formula	symmetry	case	theory	result
N	P6<sub>3</sub>/mmc, No. 194	[11-20] axis strained uniaxially by +4.5%	LDA	min. optical phonon freq. at Γ (imag. as negative) -68.97 cm⁻¹
BeCdSe2	Cm	-2.25% biaxial strain in the (010) plane	r2SCAN	atomic volume 21.7 Å³/atom